## MnRhCuSb (F4̄3m)
r²SCAN results
net spin moment: 1.05 μB per atom

## BOF (Pmc2₁)
r2SCAN+D4 results
net spin moment: 0.00 μB per atom

## Pt₃BrCl₅ (Cm)
r2SCAN+rVV10 results
net spin moment: 0.00 μB per atom

## ZrTe3I2O18 (P-3)
r²SCAN results
net spin moment: 0.00 μB per atom

## Ac₂SnO₂S₃ (Pnma)
r²SCAN results
net spin moment: 0.00 μB per atom

## LaW2Si2C (P4/mmm)
r²SCAN results
net spin moment: 0.00 μB per atom

## LaYCoAlO₆ (Pc)
r2SCAN+U results
net spin moment: 0.00 μB per atom

## MnFeCoP (F4̄3m)
r²SCAN results
net spin moment: 1.25 μB per atom

## SrBr2 (P21/c)
r²SCAN results
net spin moment: 0.00 μB per atom

## SrCeGa₄ (P6/mmm)
r²SCAN results
remark: the magnetic order is undecided
net spin moment: 0.00 μB per atom

## YNiSn (Pnma)
r²SCAN results
net spin moment: 0.00 μB per atom

## CaAgUCl₆ (P6̄)
r2SCAN+rVV10 results
net spin moment: 0.00 μB per atom